Crystal & Symmetry & System & Theory & Remark & Result \\
\hline
HfS$_6$TiZr & P3m1 & Sb incorporated on the S sublattice (site 6 of 6), 1-in-24 replacement & optB88-vdW & doubtful: the moment doesn't fit the electron count, so bands are partly filled on this k-mesh & net spin moment of the cell 0.554 μB; largest spin moment on one atom 0.193 μB \\
Mo$_2$S$_3$Se$_3$W & P3m1 & neutral Mo vacancy (next to 3 S and 3 Se), 36 atoms per supercell & DFT-LDA & doubtful: the moment doesn't fit the electron count, so bands are partly filled on this k-mesh & net spin moment of the cell 0.738 μB; largest spin moment on one atom 0.113 μB \\
ordered In$_{0.125}$Ga$_{0.75}$Al$_{0.125}$N & P3m1 & neutral N vacancy (site 3 of 8), 48 atoms per supercell & GGA-PBEsol & doubtful & net spin moment of the cell 0.424 μB; largest spin moment on one atom 0.021 μB \\
Lu2Si2O7 & P21/m & N substituting for O (site 5 of 5), 1 in 28 & r²SCAN & - & net spin moment of the cell 1 μB; largest spin moment on one atom 0.591 μB \\
β-O$_5$V$_2$ & P2$_1$/m & Ni incorporated on the vanadium sublattice (4-fold site), 1-in-8 replacement & BEEF-vdW & doubtful: it relaxed to a cell whose proportions differ from the given one's by over 8% & net spin moment of the cell 1 μB; largest spin moment on one atom 0.518 μB \\
SeS & P1 & Sb substituting for Se (site 1 of 3), 1 in 12 & r²SCAN+D3(BJ) & doubtful & net spin moment of the cell 1 μB \\
ordered ZnS$_{0.4}$Se$_{0.6}$ & Cm & Cu incorporated on the Zn sublattice (site 3 of 3), 1-in-15 replacement & DFT-LDA & doubtful & net spin moment of the cell 0.414 μB; largest spin moment on one atom 0.114 μB \\
Se$_2$Te$_4$W$_3$ & P$\bar{6}$m2 & Br incorporated on the Se sublattice, 1-in-8 replacement & r²SCAN+rVV10 & doubtful & net spin moment of the cell 0.125 μB; largest spin moment on one atom 0.043 μB \\
ordered W$_{0.5}$Mo$_{0.5}$SeTe & P$\bar{3}$m1 & vanadium incorporated on the W sublattice, 1-in-6 replacement & RS-DDH & doubtful & net spin moment of the cell 0.500 μB; largest spin moment on one atom 0.566 μB \\
ordered Hf$_{0.5}$Zr$_{0.5}$S$_{1.75}$Se$_{0.25}$ & P3m1 & P incorporated on the S sublattice (site 1 of 7), 1-in-28 replacement & rVV10 & doubtful & net spin moment of the cell 0.334 μB; largest spin moment on one atom 0.085 μB \\
N$_6$Sr & Fddd & neutral N vacancy (2-fold site), 56 atoms per supercell & GGA-PBEsol & - & net spin moment of the cell 1 μB; largest spin moment on one atom 0.147 μB \\
L12-ordered CoPt$_3$ & - & Ta incorporated on the Co sublattice, 1-in-8 replacement & GGA-PBEsol & doubtful & net spin moment of the cell 19.13 μB \\
Al$_4$In$_2$P$_3$Sb$_3$ & P3m1 & Cd incorporated on the In sublattice (next to 3 P and 1 Sb), 1-in-8 replacement & r²SCAN0 & doubtful & net spin moment of the cell 0.000 μB; largest spin moment on one atom 0.000 μB \\
O$_6$RaSb$_2$ & P$\bar{3}$1m & Sn incorporated on the Sb sublattice, 1-in-12 replacement & r²SCAN & - & net spin moment of the cell 1 μB; largest spin moment on one atom 0.117 μB \\
olivine CoO$_4$P & - & Ni incorporated on the Co sublattice, x_Ni = 12.5% & r²SCAN+rVV10 & not the ground state & net spin moment of the cell 29 μB; largest spin moment on one atom 3.032 μB \\
As$_2$BaO$_8$Zr & P$\bar{3}$ & Si incorporated on the As sublattice, 1-in-6 replacement & PBEsol+U & - & net spin moment of the cell 1 μB; largest spin moment on one atom 0.444 μB \\
BC$_3$K$_2$N$_3$ & Fdd2 & O incorporated on the N sublattice (5-fold site), 1-in-12 replacement & GGA-PBEsol & - & net spin moment of the cell 1 μB; largest spin moment on one atom 0.192 μB \\
CuGeO$_3$ & - & Cr incorporated on the Cu sublattice in a sheet, 1-in-6 replacement & optPBE-vdW & - & net spin moment of the cell 7 μB \\
orthorhombic LaO$_3$Sc & Pnma & Cd incorporated on the Sc sublattice, 1-in-8 replacement & GGA-PBEsol & - & net spin moment of the cell 1 μB; largest spin moment on one atom 0.145 μB \\
BaSi2 & Pnma & Br substituting for Si (site 1 of 3), 1 in 16 & r²SCAN & - & net spin moment of the cell 1 μB; largest spin moment on one atom 0.127 μB \\
rock salt CaO & - & Ge incorporated on the O sublattice, 1-in-27 replacement & DFT-LDA & - & net spin moment of the cell 2 μB; largest spin moment on one atom 1.329 μB \\
Hg$_2$Se$_7$Zn$_5$ & Imm2 & Cu incorporated on the Hg sublattice, 1-in-4 replacement & GGA-PBEsol & doubtful: the moment doesn't fit the electron count, so bands are partly filled on this k-mesh & net spin moment of the cell 0.513 μB; largest spin moment on one atom 0.132 μB \\
AcBrFI & - & neutral Ac vacancy in a sheet, 36 atoms per supercell & GGA-PBEsol & - & net spin moment of the cell 1 μB; largest spin moment on one atom 0.431 μB \\
InNi$_4$Y & F$\bar{4}$3m & Co incorporated on the Ni sublattice, 1-in-16 replacement & GGA-PBEsol & doubtful & net spin moment of the cell 0.596 μB \\